Computed values

Formula & Space group & Case & Functional & Remark & Result & experiment \\
\hline
tetragonal gallium arsenide GaAs(100) surface & No. 136 & 6.9 Å thick layer & SCAN+rVV10 & - & ionization potential 5.26 eV & GaAs (F-43m): ionisation energy 5.4 eV (single crystal, (100) face, 298 K, photoemission yield spectroscopy) \\
monoclinic In6S2Se3Te & No. 8 & free-standing 2D crystal, 2L & r2SCAN meta-GGA & - & hole conductivity effective mass (directional harmonic mean) 4.612 m_e & - \\
SnI2O6F2 & - & P substituting for O (site 1 of 3) in a sheet, 1 in 18 & r2SCAN+rVV10 & doubtful & electron affinity (EA) 4.70 eV & - \\
rhombohedral magnesium zinc oxide MgZn6O7 & No. 160 & V_Zn[0] defect (site 3 of 6), 42-atom supercell, referenced to the pure elements & r2SCAN+D3(BJ) & doubtful: it includes the strain energy of another functional's geometry & formation energy 6.27 eV & - \\